Calculated properties

compound & space group & system & theory & calculated bandgap [eV] & measured \\
\hline
CrTi$_3$ZrN$_5$ & I4mm & (001) plane strained biaxially by -2.4% & HSE06 & 0.0 & - \\
Hf3SnSe8 & P-3m1 & +1.6% biaxial strain in the (0001) plane & PBE+D3(BJ) & 0.0 & - \\
HfW$_3$C$_2$ & P6$_3$/mmc & - & BLYP & 0.0 & - \\
HfO2 & P42/nmc & at 2 GPa & PBE & 4.7 & HfO2 (phase not stated) at ambient pressure: band gap 5.68 eV \\